First-principles data

When a C atom (bonded to O and 2 C, and to Ru of the surface; C-O 1.30 Å, C-C 1.46 to 1.49 Å, C-surface Ru 2.48 Å) of intact adsorbed Ru(acac)3 on pristine Ru(0001) (surface concentration Γ = 0.63 nm⁻²) is calculated with RPBE ΔSCF on r2SCAN+rVV10 geometries (remark: not checked against measurements; partly dissociated, with a bond stretched by over 18%), the E<sub>B</sub>(C 1s) + Φ(adsorbate-free surface) − E<sub>B</sub>(C 1s of C bonded to 4 H in gas-phase CH<sub>4</sub>) is -0.07 eV.
When Si on Hf's site next to Ti on Hf's site in HfO2 [Pca21] (charge -3, spin 3/2, about C1 symmetry, nucleus: O with 3 Hf at 2.08 to 2.14 Å, 5.76 Å from the atom with the most spin) is calculated with DD-PBE0 on HSE06 geometries (remark: a state with opposed spins is lower; the ground state is unsure; the electron may be partly the host's own), the isotropic hyperfine interaction with the oxygen-17 nucleus is -14.7 MHz, the anisotropic ¹⁷O hyperfine coupling constant b (A∥ = a + 2b) is -1.43 MHz, the quadrupolar coupling constant χ of oxygen-17 is -1.38 MHz and the atomic spin population (Voronoi partitioning) is 0.049 electrons.
When the Ni atom at a Σ9 [1-10] asymmetric tilt boundary with (111)/(-1-15) boundary planes in fcc Cu (solute swapped for a Cu atom 3.6 Å from the plane of the boundary, one per 1.00 nm² of boundary area) is calculated with r²SCAN (remark: this method missed its lab check), the solute binding energy relative to a substitutional site in bulk Cu, negative if bound is 0.01 eV.
When the band of the Si-O stretch of OH bonded to Si (the higher in wavenumber of 2 such; one mode per cell) at the reacting site before the step O-Hf(C5H5)(NMe2)2* → O-HfH(C5H5)(NMe2)* + MeN=CH2 (earlier: HfCp(NMe2)3 binds at O-H and loses NMe2 as HNMe2) on α-cristobalite SiO2(101) with 4.9 single silanols per nm² (1.6 nm² cell) is calculated with PBEsol (remark: not checked against measurements), the IR band intensity per simulation cell (electric field along the surface normal) is 22 km/mol.
We ran harmonic transition-state theory on rev-vdW-DF2 on the reaction HCO* → CH* + O* on Si-terminated Mo3Si(110) precovered with 11.1 C per nm² (1.35 nm² cell) (remark: this method missed its lab check on clean surfaces' barriers; the surface itself rearranges; the layer rearranges into a lower form than its reference; the layer has a lower arrangement that the search missed; counts from the reactant's rearranged layer; may include a further rebuilding of the surface) and found that its log₁₀ of the forward rate constant k<sub>f</sub> (s⁻¹) at 200 °C is 3.2, its log₁₀ of the forward rate constant k<sub>f</sub> (s⁻¹) at 300 °C is 5.0 and its log₁₀ of the forward rate constant k<sub>f</sub> (s⁻¹) at 400 °C is 6.3.
We ran RPBE ΔSCF on r2SCAN+rVV10 geometries on a surface Ta atom (bonded to 10 Ta, and to Cl and Al of the adsorbate; 0.1 Å above the adsorbate-free surface's top heavy atom; one of 2 alike) beside the adsorbed product of the step AlCl3 → AlCl2* + Cl* on pristine Ta(110) (surface concentration Γ = 0.81 nm⁻²) (remark: its lab check passed, but had no case like this; the product may have lower forms) and found that its Ta 4f7/2 binding energy (referenced to the Fermi level, calibrated to one measured line) is 22.06 eV and its tantalum 4f7/2 core-electron binding energy shift (ΔCEBE) from the same level in the substrate is 0.49 eV.
We ran HISS on the (F<sub>C</sub>–Vac<sub>C</sub>) defect complex in 4H-SiC (both defects at cubic (k) sites of the C sublattice, net magnetic moment 1 μB at q = +2 and 0 μB at q = +1, not the lowest-energy form but a metastable one at q = +1) (remark: such barriers missed their lab check, and real ones can be far lower) and found that its non-radiative electron-capture barrier by Marcus theory, starting from charge state +2 is 0.91 eV, its hole capture barrier E<sub>b</sub> (classical, CCD, initial charge state q = +1) is 1.19 eV and its Marcus barrier for hole capture in charge state +1 is 0.52 eV.
We ran r²SCAN on Mg on Zr's site next to Ti on Zr's site in monoclinic ZrO2 [P21/c] (charge 0) and found that its Bader effective charge of an individual O atom at a distance of 3.0 Å from the defect center is -0.78 e, its Bader effective charge of an individual O atom at a distance of 3.2 Å from the defect center is -1.31 e, its Bader effective charge of an individual O atom at a distance of 3.3 Å from the defect center is -1.34 e, its Bader effective charge of an individual O atom at a distance of 3.6 Å from the defect center is -1.33 e, its Bader effective charge of an individual Zr atom at a distance of 3.8 Å from the defect center is 2.66 e and its Bader effective charge of an individual O atom at a distance of 3.8 Å from the defect center is -1.36 e.
When an O atom (neighbours Ga at 1.83 Å (which has 4 O), Ga at 1.86 Å (3 O), Ga at 1.89 Å (4 O); 4.01 Å from the defect) at an O vacancy holding one H (charge 0; as H on metal; the missing O was bonded to 1 In, 1 Ga and 1 Zn; nearest metals Zn at 2.3 Å, Ga at 2.4 Å, In at 2.6 Å, Ga at 2.9 Å and Zn at 3.1 Å) in a-In–Ga–Zn–O with cation ratio In:Ga:Zn = 1:4:1 is calculated with r²SCAN (remark: a learned potential made the glass; this form is never the stable one in HSE06), the local s spin magnetization inside the PAW sphere is 0.007 electrons and the p contribution to the atom's net spin in its projector augmented-wave (PAW) sphere is 0.065 electrons.
We ran RPBE on Ti diffusion along the coincidence interface of Mo(110) with Ta-terminated WC-type TaN(0001) (matched at 15:14 surface cells, rotated by 0.4°, TaN strained by 1.4% and -0.7%) (remark: the same calculation in r2SCAN missed its lab check; an idealized interface) and found that its energy of substitutional Ti relative to the lowest-energy Ti configuration there is 0.00 eV and its energy of the Ti_Mo–V_Mo pair relative to the most stable Ti state there is 2.69 eV.
We ran HSE06 on the (F<sub>O</sub>–Mg<sub>Al</sub>) defect complex in alpha-Al<sub>2</sub>O<sub>3</sub> [R-3c, #167] (charge -1, spin 1/2, about C1 symmetry, nucleus: Al with 5 O at 1.83 to 2.04 Å, with the most spin) (remark: this charge is never the stable one; the isotropic part lacks core polarization) and found that its ²⁷Al isotropic hyperfine coupling constant is 807 MHz and its b(²⁷Al) = (A<sub>∥</sub> − A<sub>iso</sub>)/2 is 28.0 MHz.
We ran r2SCAN molecular dynamics on one impact of a neutral 35 eV Ar atom on clean TiN(100) surface (along the surface normal, projectile path 1.08 Å from N at the top and 1.12 Å from Ti 0.2 Å down from the top, 0 K slab, depths from the highest atom of the host, negative above it) (remark: one trajectory, not a mean) and found that its E<sub>k</sub>(slab) after 30.2 fs is 11.28 eV, its E<sub>k</sub>(slab) after 50.6 fs is 13.49 eV, its E<sub>k</sub>(slab) after 104.2 fs is 9.92 eV, its E<sub>k</sub>(slab) after 135.1 fs is 13.61 eV, its E<sub>k</sub>(slab) after 149.7 fs is 15.13 eV and its E<sub>k</sub>(slab) after 178.3 fs is 12.65 eV.
When the reaction Si-N + CH3OH → Si-OCH3 + H-N of one molecule with one Si-N bond in H-containing amorphous SiOCN (11 at.% H, simulated as Si<sub>40</sub>O<sub>40</sub>N<sub>18</sub>C<sub>10</sub>H<sub>14</sub>) (single bond of length 1.72 Å chosen for a low saddle-point energy, nearest neighbours 1 O and 3 N for the attacked Si, 1 H and 2 Si for the leaving N, angles to the bond at the latter 116° and 116°) is calculated with rev-vdW-DF2 on r2SCAN+rVV10 geometries (remark: the same calculation in r2SCAN+rVV10 missed its lab check on reaction energies; the glass is a bond-switching model; the attacked bond doesn't fully break), the reaction energy ΔE referenced to the isolated molecule and the bare glass, negative if favorable is -0.65 eV.
We ran RPBE//rev-vdW-DF2 on the reaction Ni(Cp)* → Ni(cyclo[CCHCHCHCH])* + H* on Al/Ni-terminated NiAl(110) precovered with 3.2 I per nm² (0.94 nm² surface supercell) (remark: an adsorbate's ring lies on the surface, and has nearly left its metal; the barrier may be too high, as the path starts above the reactants' lowest state) and found that its E<sub>a</sub> of the reverse step, with the products adsorbed apart as the reference is 0.70 eV.
When Mn on Ga's site next to S on N's site in wurtzite GaN [P63mc] (charge 0, spin 5/2, about Cs symmetry, nucleus: Ga with 4 N at 1.91 to 1.96 Å, 3.02 Å from the atom with the most spin, mean of 2 alike) is calculated with r2SCAN on HSE06 geometries (remark: the isotropic part lacks core polarization; in a test radical the isotropic part was over 25% off the all-electron value), the ⁶⁹Ga isotropic hyperfine coupling is 7.66 MHz and the Ga-69 dipolar hyperfine constant A<sub>dip</sub> (A∥ = A<sub>iso</sub> + 2A_dip) is 0.59 MHz.
When a C atom (in C8H21N2Si; bonded to 2 H, C and N; one of 4 alike) of reacted SiH2(NEt2)2 (split into C8H21N2Si (on N and Si) and H (on Si)) on bare β-Si3N4(0001) (coverage 0.67 per nm²) is calculated with r2SCAN+rVV10 (remark: the surface is metastable, as it has a lower form; other products may be lower), the d_C-H is 1.09 Å, the carbon–carbon bond length is 1.52 Å, the d_C-N is 1.52 Å and the height relative to the topmost heavy atom of the surface before adsorption is 2.1 Å.